Crystal; Case; Method; Remark; Result
H-covered AlN(0001) surface; reaction InCH3(g) → InCH3* (adsorption of a growth species), θ_H = 0.75 ML, cell area 1.00 nm²; HSE06-D3(BJ)//r²SCAN+rVV10; not checked against measurements; energy change on adsorption ΔE -2.86 eV
atomic B on the Ni-terminated δ-Ni2Si(100) surface; cell axes with b < a < c, 1.9 B/nm², most stable site; rev-vdW-DF2; "this method missed its lab check on pure metals; the clean slab may be magnetic"; B chemisorption energy (gas ref. BH3 − 3/2 H2, exothermic negative) -0.52 eV
S adsorbed on Al/Co-terminated CoAl(110); S at 1.5 at./nm², strongest binding site; rev-vdW-DF2; this method missed its lab check on pure metals; reaction energy for H2S(g) → S(ads) + H2(g) (negative if exothermic) -2.11 eV
adsorbed S on the stepped (321) face of Mo; S at 1.8 at./nm², strongest binding site; BEEF-vdW on rescaled rev-vdW-DF2 geometries; the same calculation in rev-vdW-DF2 missed its lab check on pure metals; reaction energy for H2S(g) → S(ads) + H2(g) (negative if exothermic) -2.74 eV
H-covered InN(0001) surface; reaction GaH(g) → GaH* (adsorption of a growth species), θ_H = 0.75 ML, cell area 1.30 nm²; rev-vdW-DF2//r²SCAN+rVV10; not checked against measurements; energy change on adsorption ΔE -2.17 eV
F adsorbed on Si/Ti-terminated TiSi(210); axes b < c < a, 1.0 F atoms/nm², most stable site; BEEF-vdW on rescaled rev-vdW-DF2 geometries; the same calculation in rev-vdW-DF2 missed its lab check on pure metals; F adsorption energy, reference gaseous HF minus one-half H2, negative = exothermic -1.47 eV
one Ne atom on free-standing monolayer 1H-MoS2 with a vacancy of one Mo and three of its S neighbours (cut from the upper face); -; rev-vdW-DF2 on r²SCAN+rVV10 geometries; "r2SCAN+rVV10 missed its lab check on the few such cases measured; the defect has reconstructed, with an atom moved to another site"; "E_ads,phys (upper side, < 0 if bound) -0.049 eV; adsorption energy (in its physisorption well on the way out below, negative if bound) -0.051 eV"
atomic F on the N-terminated ε-TaN(10-11) surface; F at 1.2 at./nm², strongest binding site; RPBE on rescaled rev-vdW-DF2 geometries; the same calculation in rev-vdW-DF2 missed its lab check on pure metals; F adsorption energy, reference gaseous HF minus one-half H2, negative = exothermic -2.23 eV
adsorbate-free InAs(110); reaction InCl(g) → InCl* (adsorption of a growth species), surface cell area 1.57 nm²; HSE06-D3(BJ)//r²SCAN+rVV10; not checked against measurements; energy change on adsorption ΔE -1.68 eV
one Ar atom on free-standing monolayer h-BN with a 13-atom hole (the three rings about one B) whose 9 rim atoms each carry one H; -; rev-vdW-DF2 on r²SCAN+rVV10 geometries; r2SCAN+rVV10 missed its lab check on the few such cases measured; E(physisorbed system) − E(clean surface) − E(free adsorbate) -0.113 eV
clean (2×2)-reconstructed GaAs(111)B surface; reaction As4(g) → As4* (adsorption of a growth species), surface cell area 1.66 nm²; ωB97M-V//r²SCAN+rVV10; not checked against measurements; energy change on adsorption ΔE -0.62 eV
surface-bound atomic hydrogen on ruthenium (10-11); H at 1.5 at./nm², strongest binding site; r²SCAN+rVV10 on rescaled rev-vdW-DF2 geometries; the same calculation in rev-vdW-DF2 missed its lab check on pure metals; dissociative adsorption energy of gaseous H2 per H atom (negative for exothermic adsorption) -0.72 eV
atomic C on the Ti(0001) surface; 1.9 C atoms/nm², most stable site; rev-vdW-DF2; "this method missed its lab check on pure metals; magnetic, but relaxed without spin"; adsorption energy of carbon with respect to gaseous CH4 less 2 H2 (negative values are exothermic) 0.39 eV
adsorbate-free InSb(110); reaction As2(g) → As2* (adsorption of a growth species), surface cell area 1.80 nm²; HSE06-D3(BJ)//r²SCAN+rVV10; "not checked against measurements; includes a rearrangement of the surface"; energy change on adsorption ΔE -1.75 eV
atomic C on the Al-terminated γ-TiAl(110) surface; indices of the four-atom cell, 1.5 C atoms/nm², most stable site; RPBE on rescaled rev-vdW-DF2 geometries; the same calculation in rev-vdW-DF2 missed its lab check on pure metals; adsorption energy of carbon with respect to gaseous CH4 less 2 H2 (negative values are exothermic) 1.57 eV